AM05 run on YAlO3 [Pnma, No. 62], Ge at the O position (GeO) (5-fold site), on 1 of 24 sublattice sites (remark: doubtful: it includes the strain energy of another functional's geometry) finished: substitution energy = 12.33 eV
PBEsol run on Mg4PtPdGe2 [P-6m2, No. 187], (11-20) slab, 4.4 Å thin film finished: work function = 3.88 eV
PBEsol run on ramsdellite TiO2, La at the Ti position (LaTi), on 1 of 8 sublattice sites finished: calculated gap between filled and empty levels = 0.453 eV
PET-OMat-S (machine-learned potential) run on SrNiSi [P4/nmm], neutral Sr vacancy, 24-atom cell, from the pure elements finished: defect formation energy = 1.75 eV
PBEsol run on MoPd4 [R-3m, No. 166], (10-11) slab, 7.1 Å thin film finished: surface energy = 2.18 J/m²
r2SCANh run on Ga3Al2B10P15 [P1, No. 1], close dopant pair finished: calculated widest gap near the Fermi level = 1.416 eV, calculated gap between filled and empty levels = 1.416 eV
r2SCAN+rVV10 run on Mn6GeSn [Pm-3, No. 200] finished: net moment = 2.81 μB per atom
PBEsol run on Y5NiAu4 [P4/mmm, No. 123], (101) slab, 3.4 Å thin film finished: work function = 3.52 eV
PBEsol run on Pd15AgSn4 [P4/mmm, No. 123], neutral Pd vacancy defect (VPd) (site 4 of 6), supercell size: 40 atoms finished: density of states within about 0.4 eV of the Fermi level = 0.650 states/eV per atom
PBEsol run on MgZr4InC2 [P-6m2], neutral In vacancy, 32-atom cell finished: density of states within about 0.4 eV of the Fermi level = 0.622 states/eV per atom
r²SCAN run on CaRh2O6 [P-31m], neutral Rh vacancy, 27-atom cell (remark: doubtful) finished: mean outward shift of the defect site's first shell of neighbours = 0.193 Å, largest shift of a host atom = 0.204 Å
PBEsol run on Ba4Ta2O9 [P63/m], In substituting for Ta, 1 in 4 finished: substitution energy = 9.69 eV
HISS run on ScCuIn [P-62m, No. 189], (10-10) slab, 19.0 Å thin film (remark: doubtful: it includes the strain energy of another functional's geometry) finished: surface energy = 1.54 J/m²
r²SCAN run on AuInTe2 [I-42m, No. 121] finished: energy of formation = -0.33 eV per atom
r²SCAN run on Y2RuFe3 [P63/mmc, No. 194] (remark: doubtful) finished: volume = 17.1 Å³ per atom
rMS-RPBEl run on rock-salt ScSe [Fm-3m, No. 225], Ge at the Sc position (GeSc), on 1 of 16 sublattice sites finished: density of states within about 0.4 eV of the Fermi level = 0.581 states/eV per atom
PBEsol run on Ti2AlC MAX phase [P63/mmc, No. 194], Cl at the C position (ClC), on 1 of 8 sublattice sites finished: substitution energy = 1.26 eV
PET-OMat-S (machine-learned potential) run on Ba3PbCa4Te8 [I4/mmm, No. 139] finished: transverse speed of sound in a polycrystal = 1.992 km/s, elastic Debye temperature = 196.0 K
r²SCAN run on CdFeC2O6 [R-3, No. 148], B at the C position (BC), on 1 of 8 sublattice sites (remark: doubtful) finished: substitution energy = -4.38 eV
HSE06 run on Ba6GaSb2 [P31m], neutral H interstitial, 27-atom cell, from the pure elements (remark: doubtful: it includes the strain energy of another functional's geometry) finished: defect formation energy = -0.98 eV
r²SCAN run on KMgCl3 [P4/mbm, No. 127], neutral Cl vacancy defect (VCl) (4-fold site), supercell size: 40 atoms finished: largest shift of a host atom = 0.108 Å
r²SCAN run on Ti4TaN4 [I4/m, No. 87], (100) slab, 10.0 Å thin film finished: density of states within about 0.2 eV of the Fermi level = 0.492 states/eV per atom
HSE06 run on KTlTe5 [Cm, No. 8], Ba at the K position (BaK), on 1 of 4 sublattice sites finished: calculated gap between filled and empty levels = 0.000 eV
SG4 run on Pd12In3Sn [P4/mmm, No. 123] finished: density of states within about 0.4 eV of the Fermi level = 0.721 states/eV per atom